DFT results

| compound | symmetry | theory | result |
|---|---|---|---|
| RbNaCoI4 | P21/m | r2SCAN+U+rVV10 | Co–I nearest-neighbor distance 2.59 Å; Na–I nearest-neighbor distance 3.13 Å; Rb–I nearest-neighbor distance 3.55 Å |
| CuPdPuO₆ | P1̄, no. 2 | r2SCAN+U | Pu–O nearest-neighbor distance 1.93 Å; Cu–O nearest-neighbor distance 1.96 Å; Pd–O nearest-neighbor distance 1.98 Å |